Calculated properties

Within B3PW91, Ga substituting for C in Sr2CN2ClBr (Cm) (25% Ga) is found to have a theoretical largest gap near E_F of 3.019 eV, a theoretical ε(lowest unoccupied) − ε(highest occupied) of 2.033 eV, a cell spin magnetic moment of 1 Bohr magnetons and a largest single-site spin moment (m_max) of 0.529 Bohr magnetons. Within r²SCAN+rVV10, HfNbS2Te2 (Cm) (remark: doubtful: the average over energy may be far from the value at the Fermi level itself, and can even change the other way) is found to have a DOS within ~0.4 eV of E_F of 0.456 states/eV per atom. Sn substituting for As (next to 3 Hf and 3 Ta) in HfTa3C2As2 (P3m1) (1 in 8) was studied in r²SCAN+SOC, where its DOS within ~0.4 eV of E_F equals 0.249 states/eV per atom. Within PBEsol+SOC, the B2 USb (110) surface (13.0 Å film) is found to have a magnetic moment per atom of 1.30 μB per atom. Within HSE06, InGa2Al5As8 (Cm) is found to have a theoretical largest gap near E_F of 1.796 eV and a theoretical ε(lowest unoccupied) − ε(highest occupied) of 1.796 eV. Within PET-OMat-S (machine-learned potential), Sn substituting for As in Na4CdAs2 (R-3m) (1 in 14) is found to have an energy of substitution of 1.42 eV. Within r2SCAN, the zircon LuVO4 (100) surface (10.5 Å film) is found to have a surface energy of 0.68 J/m². Within WC, a (100) film of MnAu3 (about 8 Å thick, with Ag for the outermost Au) (remark: doubtful) is found to have a spin polarisation in the vicinity of the Fermi level of -31.94 %. Within r²SCAN+rVV10, Fe substituting for Cu in LaCu3O4 (Pm-3n) (1 in 12) is found to have a DOS within ~0.4 eV of E_F of 0.290 states/eV per atom, a spin polarisation in the vicinity of the Fermi level of 42.25 %, a cell spin magnetic moment of 0.260 Bohr magnetons and a largest single-site spin moment (m_max) of 2.841 Bohr magnetons. Fe substituting for W (site 2 of 2) in NbW2MoS8 (Pmm2) (1 in 4) was studied in rev-vdW-DF2, where its energy of substitution equals 2.54 eV. the ScAg8 (100) surface (I4/mmm) (8.6 Å film) was studied in r2SCAN, where its average nearest-neighbor distance equals 2.857 Å, its slab thickness between the outermost nuclei equals 7.191 Å and its shortest interatomic distance d_min equals 2.829 Å. Within MS1, a neutral Hf vacancy in HfSbTe (C2/m) (30-atom cell, from the pure elements) (remark: doubtful: it includes the strain energy of another functional's geometry) is found to have a formation energy E_f of 3.44 eV.